Calculated properties

r2SCAN meta-GGA run on YZr3N4 [P63/mmc] finished: formation energy per atom = -1.95 eV/atom
r2SCAN+rVV10 run on Na3HI2 [Immm], no spin finished: formation energy per atom = -1.03 eV/atom
r2SCAN+rVV10 run on Li2PtSn [F-43m] finished: formation energy per atom = -0.67 eV/atom
r2SCAN+rVV10 run on As2CsRh4Zn2 [P4/mmm] finished: formation energy per atom = -0.52 eV/atom
r2SCAN+rVV10 run on Ag2P5Rb13 [P63/mmc] finished: formation energy per atom = -0.35 eV/atom
r2SCAN meta-GGA run on Ba2Br2FH4Na2Rb [I4/mmm] finished: formation energy per atom = -1.40 eV/atom
r2SCAN+rVV10 run on silicon(IV) selenide [I-42d] finished: formation energy per atom = -0.50 eV/atom [measured: SiSe2 (phase not stated): formation enthalpy = -177.6 kJ/mol (single crystal, 298.15 K, fluorine combustion calorimetry)]
r2SCAN+U run on SrLa15Ni8O32 [P1] finished: formation energy per atom = -3.00 eV/atom
r2SCAN meta-GGA run on KNbO2 [R3m] finished: formation energy per atom = -2.31 eV/atom
r2SCAN meta-GGA run on LaNO4SiTh [P21/c] finished: formation energy per atom = -3.15 eV/atom
r2SCAN meta-GGA run on Lu2Mg3O6 [Cmc21] finished: formation energy per atom = -3.29 eV/atom
HSE06 hybrid DFT run on Al5GaS12Zn4 [P1] finished: formation energy per atom = -1.06 eV/atom